Calculated properties

Task: estimate the DFT (r2SCAN) result for F trapped at a vacancy of N in TiTaN2 [I41/amd] (remark: not checked against measurements; the real crystal is probably full of vacancies, unlike this ideal one).
Answer: log10 of the vacancies per host atom needed to trap half of the F (100 °C) -44.3, log10 of the vacancies per host atom needed to trap half of the F (400 °C) -24.8 and log10 of the vacancies per host atom needed to trap half of the F (800 °C) -15.7

Q: What does DFT (r2SCAN) give for F trapped at a vacancy of Zr in ZrC [Fm-3m] (remark: not checked against measurements; the lone vacancy reconstructs, with host C displaced off the lattice sites)?
A: The log10 of the vacancies per host atom needed to trap half of the F (100 °C) is -60.9, the log10 of the vacancies per host atom needed to trap half of the F (400 °C) is -33.4 and the log10 of the vacancies per host atom needed to trap half of the F (800 °C) is -20.7.